{"compound": "tetragonal V2Pt3", "space_group": "I4/mmm", "method": "DFT (r2SCAN)", "cell volume per atom [Å³ per atom]": 14}
{"compound": "monoclinic NaAcNbN3", "space_group": "C2/c", "method": "DFT (r2SCAN)", "cell volume per atom [Å³ per atom]": 15}
{"compound": "trigonal K3WCl2F6", "space_group": "P-3m1", "method": "r2SCAN+U", "cell volume per atom [Å³ per atom]": 20}
{"compound": "hexagonal BaRh6As4", "space_group": "P-6m2", "method": "DFT (r2SCAN)", "cell volume per atom [Å³ per atom]": 16}
{"compound": "orthorhombic SrAg2Zn", "space_group": "Cmcm", "method": "DFT (r2SCAN)", "cell volume per atom [Å³ per atom]": 24}
{"compound": "tetragonal TaV4Mn5", "space_group": "P4/mmm", "method": "DFT (r2SCAN)", "cell volume per atom [Å³ per atom]": 14}
{"compound": "tetragonal Ba2Ag3GaGe4", "space_group": "P-4m2", "method": "DFT (r2SCAN)", "cell volume per atom [Å³ per atom]": 23}
{"compound": "monoclinic Gd(SH)2Br", "space_group": "P2_1/m", "method": "r2SCAN+rVV10", "cell volume per atom [Å³ per atom]": 20}
{"compound": "tetragonal HoPaSi2O8", "space_group": "I-4m2", "method": "DFT (r2SCAN)", "cell volume per atom [Å³ per atom]": 12}
{"compound": "Gd4Po3S4", "space_group": "C2/m", "method": "r2SCAN+rVV10", "cell volume per atom [Å³ per atom]": 29}
{"compound": "rhombohedral Ac6NpO12", "space_group": "R-3", "method": "r2SCAN+U", "cell volume per atom [Å³ per atom]": 18}
{"compound": "tetragonal NbPd6Te", "space_group": "P4/mmm", "method": "DFT (r2SCAN)", "cell volume per atom [Å³ per atom]": 16}
{"compound": "tetragonal BaIrSn2Ge", "space_group": "I4mm", "method": "DFT (r2SCAN)", "cell volume per atom [Å³ per atom]": 25}
{"compound": "orthorhombic Pd4BiSe", "space_group": "Imma", "method": "DFT (r2SCAN)", "cell volume per atom [Å³ per atom]": 18}
{"compound": "hexagonal Nb4GaC2N", "space_group": "P-6m2", "method": "DFT (r2SCAN)", "cell volume per atom [Å³ per atom]": 13}
{"compound": "ZrCrRuAl", "space_group": "F-43m", "method": "DFT (r2SCAN)", "cell volume per atom [Å³ per atom]": 16}
{"compound": "orthorhombic Ca2SnSe4", "space_group": "Pbam", "method": "r2SCAN+rVV10", "cell volume per atom [Å³ per atom]": 26}
{"compound": "Sc2Hf2O7", "space_group": "C2/m", "method": "DFT (r2SCAN)", "cell volume per atom [Å³ per atom]": 14}
{"compound": "LaNiAl3", "space_group": "I4mm", "method": "DFT (r2SCAN)", "cell volume per atom [Å³ per atom]": 19}
{"compound": "Rb3La2PuSe6", "space_group": "C2/m", "method": "r2SCAN+rVV10", "cell volume per atom [Å³ per atom]": 33}
{"compound": "Rb3Ag2Cl5", "space_group": "Immm", "method": "r2SCAN+rVV10", "cell volume per atom [Å³ per atom]": 27}
{"compound": "Hg2GeI6", "space_group": "C2/m", "method": "r2SCAN+rVV10", "cell volume per atom [Å³ per atom]": 38}
{"compound": "Mg3Pd4Ga7", "space_group": "C2/m", "method": "DFT (r2SCAN)", "cell volume per atom [Å³ per atom]": 17}
{"compound": "orthorhombic Ta2Nb4Si5", "space_group": "Ibam", "method": "DFT (r2SCAN)", "cell volume per atom [Å³ per atom]": 16}